Si(100)-(2×1), with one H on each dimer atom, etch step (*Si)2(*SiH)SiH + Br(g) → (*Si)2(*SiH)Si• + HBr(g) (Br• taking H), 1.18 nm² cell
functional: r2SCAN+rVV10
remark: its k-points omit Γ, so the gap may be too wide
highest occupied level of the slab relative to the vacuum level before reaction: -5.26 eV
E_LUMO (slab, before reaction, vs. vacuum): -3.56 eV
E_HOMO − E_vac of the slab (after the step, any gaseous product desorbed): -5.10 eV
lowest unoccupied energy level of the slab relative to vacuum after the reaction step and removal of any gaseous product: -3.97 eV